monoclinic hafnium dioxide, defect pair of tin incorporated on the hafnium sublattice and lanthanum incorporated on the hafnium sublattice, in its lowest form at each charge / HSE (remark: the supercell may bias an open shell's anisotropy; not checked against measurements) / CTL (0/-1) referenced to the valence band edge, cell volume changed hydrostatically by -1.5% 1.008 eV / CTL (0/-1) referenced to the valence band edge, cell volume changed hydrostatically by +1.5% 0.988 eV / thermodynamic transition level ε(0/-1) relative to the valence band maximum under -2% biaxial strain in the (001) plane 1.102 eV / thermodynamic transition level ε(0/-1) relative to the valence band maximum under +2% biaxial strain in the (001) plane 0.929 eV / CTL (0/-1) referenced to the valence band edge at -1% strain, uniaxial loading along [100] 1.059 eV / CTL (0/-1) referenced to the valence band edge at +1% strain, uniaxial loading along [100] 0.922 eV